Simulation summary

TaSi2 (space group P6222), free-standing 0.22 nm thick (0001) film, 1 atomic layer / RPBE on rescaled r2SCAN geometries (remark: the relaxation wasn't fully converged) / highest atom-resolved magnetic moment 0.82 μ_B / lowest signed atom-resolved magnetic moment (positive along the largest moment) 0.01 μ_B / net total of the atom-resolved magnetic moments (3-atom cell) 0.84 μ_B
Co (space group P63/mmc), freestanding 2.38 nm (0001) film, 12-atomic-layer-thick film / RPBE on rescaled PBEsol geometries / highest atom-resolved magnetic moment 1.76 μ_B / lowest signed atom-resolved magnetic moment (positive along the largest moment) 1.66 μ_B / net total of the atom-resolved magnetic moments (12-atom cell) 20.20 μ_B
Ru2Si (space group Pnma), freestanding 0.2 nm (010) film, 1-atom-thick layer / r²SCAN (remark: magnetic here, unlike the bulk, perhaps spuriously) / highest atom-resolved magnetic moment 1.93 μ_B / lowest signed atom-resolved magnetic moment (positive along the largest moment) -0.11 μ_B / net total of the atom-resolved magnetic moments (6-atom cell) 6.94 μ_B
Nb (space group Im-3m), freestanding 1.17 nm (110) film, 5 atomic planes, ordered array of 6.4 N adatoms per nm² on the upper surface / RPBE on rescaled r2SCAN geometries (remark: functionals differ widely on its moments) / highest atom-resolved magnetic moment 0.00 μ_B